[rev-vdW-DF2] BN, two-dimensional structure: formation energy = -1.3 eV per atom
[DFT (LDA)] LaGe2 [#191]: density = 6.936 g/cm³, mean distance to the nearest neighbour = 2.764 Å, lattice constant a = 4.360 Å, lattice constant c = 4.133 Å, mean distance from La to its 12 nearest neighbours = 3.257 Å [lab value: LaGe2 (α-ThSi2 type, I41/amd): density 7.059 g/cm³ (pycnometric)]
[DFT-PBE] HfZrSnSiO8 [#119], (1,1) superlattice: hole mass (harmonic mean over directions) = 3.593 m_e
[PBE+D3] SnTe2, sheet, two layers, parallel, Te over Te: work function = 4.8 eV
[DFT-PBEsol] Bi2FeRuO6 [#146], (1,1) superlattice: volume = 12 Å³ per atom
[DFT-r2SCAN] Nb2MoWS2Se6 [#6], (2,2) superlattice (remark: doubtful: it includes the strain energy of another functional's geometry): formation energy = -0.9 eV per atom
[DFT-PBE] LiCdB2 [P-3m1], 2 + 2 superlattice: density of states within about 0.4 eV of the Fermi level = 0.178 states/eV per atom
[MACE-MPA-0 (machine-learned potential)] Ta2Nb4C3N3 [#6], (1,1) superlattice: volume = 11 Å³ per atom